Q: What does r2SCAN+rVV10 give for CoWS2Se2 (space group P-3m1)?
A: The computed band-gap energy is 0.00 eV.

Q: What does LAK give for AgCu5P (space group P4/mmm, tetragonal)?
A: The density of states within about 0.2 eV of the Fermi energy is 0.305 states/eV per atom.

Task: estimate the r2SCAN+rVV10 result for V4ZrS10 (space group P-3m1) (-2% biaxial strain in the (0001) plane).
Answer: volume per atom 18.1 Å³ per atom

Q: What does HSE06 give for CdBi2 (space group P-3m1)?
A: The enthalpy of formation is 0.09 eV per atom.

Task: estimate the r²SCAN result for Au2Sn3Pb (space group P42/mcm, tetragonal).
Answer: energy per atom referenced to the Pn-3m atomic arrangement -9.738 meV atom⁻¹

Q: What does PBEsol+DMFT give for Ti4O5 (space group I4/m, tetragonal) (biaxially strained by -1% in the (001) plane)?
A: The largest paramagnetic-state d-shell local moment at long times is 0.147 Bohr magnetons, the largest instantaneous d-electron local moment is 1.433 Bohr magnetons and the m*/m_band is 1.349.

Q: What does r²SCAN give for AuAlS2 (space group R3m)?
A: The volume per atom is 18.3 Å³ per atom.

Q: What does PET-OMAD-S (machine-learned potential) give for YLuSn (space group P4/nmm, tetragonal)?
A: The enthalpy of formation is -0.63 eV per atom.